Simulation summary

* α-quartz SiO$_{2}$(10$\bar{1}$0) with 7.6 vicinal silanols per nm², Al atom (bonded to 3 C, and to O of the surface) of intact adsorbed AlMe3, coverage 0.76 per nm²: r2SCAN+rVV10 distance from Al to its nearest bonded C neighbour 1.97 angstrom, largest bonded Al–C distance 1.98 angstrom, Al(adsorbate)-O(surface) bond distance 1.97 angstrom, height z (z = 0 at the top heavy atom of the adsorbate-free surface) 1.9 angstrom